Calculated properties

Crystal & Space group & Method & Remark & Energy of formation [eV/atom] \\
\hline
CoCd$_2$O$_3$ & Cc & GGA-PBEsol & not the ground state & -0.85 \\